Calculated properties

Sc<sub>2</sub>NiSi<sub>2</sub> (001) (C2/m), Sc termination above Si / r²SCAN / outward relaxation of surface Sc atoms relative to the slab center: -0.04 Å
rock-salt NbC (110), a half layer of NbC termination above NbC / r²SCAN / outward relaxation of surface Nb atoms relative to the slab center: -0.26 Å / outward relaxation of surface C atoms relative to the slab center: -0.06 Å
TaBO4 (I41/amd), (110) surface, ending in 2 O over TaB / r²SCAN / outward relaxation of surface O atoms relative to the slab center: 0.11 Å
CuGa<sub>4</sub>AlTe<sub>8</sub> (101) (P-42m), 2 Te termination above 2 Ga / r2SCAN+rVV10 / outward relaxation of surface Te atoms relative to the slab center: 0.11 Å